Computed values

We ran HSE06 hybrid DFT on marcasite-type iron diphosphide (space group Pnnm, No. 58) and found that its calculated E<sub>g</sub> (direct) is 2.05 eV. When α-NaFeO2 (space group R-3m) is calculated with r2SCAN+U, the calculated E<sub>g</sub> (direct) is 2.07 eV. When MgSnAs<sub>2</sub> (space group P-4m2, No. 115) is calculated with HSE06 hybrid DFT, the calculated E<sub>g</sub> (direct) is 0.69 eV. We ran HSEsol on AgAu<sub>4</sub>I<sub>5</sub> (space group C222<sub>1</sub>, No. 20) and found that its calculated E<sub>g</sub> (direct) is 2.96 eV, its calculated fundamental gap including spin–orbit effects is 2.73 eV, its volumetric mass density is 7.48 g/cm3 and its formation energy with respect to competing phases is 37 meV/atom.